Calculated properties

We ran r2SCAN on the point defect As_Fe in L12 FePd3 (space group Pm-3m, #221) (1 out of 8) (remark: doubtful) and found that its ΔE_sub is -0.11 eV.

When the point defect Bi_Zn (site 1 of 2) in Zn3Ta2O8 (space group C2/c, #15) (1 out of 6) is calculated with r2SCAN, the ΔE_sub is 3.51 eV.

We ran HSE06 on Cr substituting for Zr in cubic BaZrO3 (space group Pm-3m) (1 in 8) (remark: doubtful: it includes the strain energy of another functional's geometry) and found that its ΔE_sub is 5.96 eV.

We ran MS-B86bl on the point defect Ga_Zn in Mg3Cd2ZnS6 (space group P3m1, #156) (1 out of 4) (remark: doubtful: it includes the strain energy of another functional's geometry) and found that its ΔE_sub is 1.20 eV.

When Fe substituting for Zn in Cu2ZnSnS4 (space group I-42m) (1 in 4) is calculated with r2SCAN+rVV10, the ΔE_sub is 0.77 eV.

When Ag substituting for Cd (site 2 of 2) in CdZn2S3 (space group Cm) (1 in 6) is calculated with r2SCAN, the ΔE_sub is 2.15 eV.

We ran PET-MAD-S 1.6 (machine-learned potential) on the point defect As_S (next to 3 Mo) in TaMoS4 (space group P-6m2, #187) (1 out of 16) (remark: doubtful: it includes the strain energy of another functional's geometry) and found that its ΔE_sub is 1.48 eV.

When Cd substituting for Al (14-fold site) in PtNi2Al3 (space group P4/mmm) (1 in 12) is calculated with r2SCAN (remark: doubtful), the ΔE_sub is 1.64 eV.

We ran MS1 on Ga substituting for Zn (site 2 of 4) in BeZn4Se3Te2 (space group Imm2) (1 in 12) (remark: doubtful: it includes the strain energy of another functional's geometry) and found that its ΔE_sub is 1.36 eV.

When the point defect Nb_Sb in Cu3SbSe4 (space group I-42m, #121) (1 out of 4) is calculated with PBEsol, the ΔE_sub is -1.04 eV.

When the point defect Cd_Ga (site 2 of 2) in monoclinic gallium(III) selenide (1 out of 20) is calculated with PBEsol, the ΔE_sub is 0.92 eV.

We ran BEEF-vdW on the point defect Sb_Mg (site 3 of 3) in ordered Mg0.375Zn0.625O (space group R3m, #160) (1 out of 9) (remark: doubtful: it includes the strain energy of another functional's geometry) and found that its ΔE_sub is 5.77 eV.

When the point defect Al_Ti in CaTi2O4 (space group Cmcm, #63) (1 out of 12) is calculated with GAM, the ΔE_sub is 0.65 eV.

We ran PET-OMat-S (machine-learned potential) on Cr substituting for Ti in TiAu4 (space group C2/m) (1 in 6) and found that its ΔE_sub is 1.56 eV.

When Ni substituting for Al (5-fold site) in La2CuGa4Al3 (space group C222) (1 in 9) is calculated with PBEsol, the ΔE_sub is -0.89 eV.

When Ge substituting for Si (4-fold site) in Y2Ni4AlSi3 (space group C222) (1 in 9) is calculated with PBEsol, the ΔE_sub is 0.32 eV.

When In substituting for Sn in VSnO2 (space group R-3m) (1 in 7) is calculated with r2SCAN+rVV10 (remark: doubtful: the cells may differ in a second way, such as a distortion that only some of them made, so their differences needn't come from the stated change), the ΔE_sub is -0.67 eV.

We ran PBEsol on the point defect Ge_Al in strontium thioaluminate (space group Cccm, #66) (1 out of 12) and found that its ΔE_sub is 2.91 eV.

When the point defect Tl_In (site 2 of 2) in KYIn2Cl6 (space group R3, #146) (1 out of 6) is calculated with r2SCAN+rVV10 (remark: doubtful: it relaxed to a cell whose proportions differ from the given one's by over 8%), the ΔE_sub is -0.54 eV.

We ran BEEF-vdW on the point defect As_Rh in WRh3 (space group P63/mmc, #194) (1 out of 18) and found that its ΔE_sub is 1.26 eV.

We ran AM05 on the point defect Ag_Au (next to 2 Au, 2 In and 3 Sn) in Au4InSn2 (space group Pbam, #55) (1 out of 16) (remark: doubtful: it includes the strain energy of another functional's geometry) and found that its ΔE_sub is 0.40 eV.

We ran rev-vdW-DF2 on N substituting for S (next to 3 Ta) in TaSn2S2Se4 (space group P3m1) (1 in 8) and found that its ΔE_sub is 0.60 eV.

We ran optB88-vdW on P substituting for Se (site 2 of 3) in Ba2GeSe4 (space group P21/m) (1 in 16) (remark: doubtful: it includes the strain energy of another functional's geometry) and found that its ΔE_sub is 2.21 eV.

We ran PBEsol on the point defect Cd_Al (next to 6 Ca and 3 Mg) in CaMgAl (space group P-62m, #189) (1 out of 9) (remark: doubtful) and found that its ΔE_sub is -0.15 eV.

When Cl substituting for O (next to 1 W) in WO3 (space group P63/mcm) (1 in 18) is calculated with HSE06 (remark: doubtful: it includes the strain energy of another functional's geometry), the ΔE_sub is 2.17 eV.

We ran r2SCAN on the point defect Br_F (site 3 of 3) in Mg2AgF5 (space group Cmcm, #63) (1 out of 30) and found that its ΔE_sub is 3.37 eV.

When the point defect P_Te in NiAs-type magnesium telluride (1 out of 24) is calculated with r2SCAN, the ΔE_sub is 1.78 eV.

When the point defect Al_Zn in Mg3Y3AgCuZn (space group P3, #143) (1 out of 6) is calculated with PBEsol, the ΔE_sub is -0.13 eV.

We ran r2SCAN+SOC on the point defect Ag_Au in Au2ZnGa2 (space group P63/mmc, #194) (1 out of 12) and found that its ΔE_sub is 0.85 eV.

When the point defect Te_Sb (site 1 of 2) in CsRbCd2Sb2 (space group P4mm, #99) (1 out of 8) is calculated with PET-MAD-S 1.6 (machine-learned potential), the ΔE_sub is -0.98 eV.

We ran HSE06 on the point defect Ag_Zn in Y2ZnAl (space group Fm-3m, #225) (1 out of 8) and found that its ΔE_sub is 0.18 eV.

We ran HSE06 on the point defect Cd_Zn in Hf4ZnGaN2 (space group P-6m2, #187) (1 out of 4) and found that its ΔE_sub is 0.24 eV.